{"formula": "clean Si(001)-2×1, strained by +3.0% in its plane", "case": "reaction Pb (adatom) + Si (top layer) → Pb (top layer) + Si (adatom) (incorporation of an adatom), 2.51 nm² cell", "xc": "r²SCAN+rVV10", "mean length of the bonds between the lead adatom and neighbouring substrate atoms [Å]": 2.92, "average distance from the top-layer Pb atom to its bonded host neighbors [Å]": 2.80}